When the (10-10) surface of Pt3SeTe5 (P31m) (12.1 Å film) is calculated with PET-OMAD-S (machine-learned potential), the surface energy γ is 0.96 J m⁻².

When the (10-11) facet of Nb-W-Mo compound Nb3W2Mo2 (R-3m, #166) (11.5 Å film) is calculated with HISS (remark: doubtful: it includes the strain energy of another functional's geometry), the surface energy γ is 3.71 J m⁻².